Simulation summary

Formula  Case  Functional  Shortest distance from the molecule's Ru to an inhibitor's H [Å]  Height of the precursor's Ru above the undisturbed layer's top heavy atom [Å]  Net Bader charge of the adsorbed molecule [e]
Cu(111) (clean surface)  bis(ethylcyclopentadienyl)ruthenium adsorbed on a full inhibitor layer of thiophene (bound by thiophene → C4H3S* + ½ H2; 4.7 per nm²), 1.48 nm² cell  r²SCAN+rVV10  2.91  3.0  0.00